DFT results

Task: estimate the PBEsol result for ClF3PdRb2 [#38].
Answer: Hill-averaged shear modulus G_H 10.19 GPa, VRH Young's modulus 25.82 GPa, ν (Hill average) 0.267, polycrystalline P-wave velocity 2.852 km/s and v_t (polycrystal) 1.607 km/s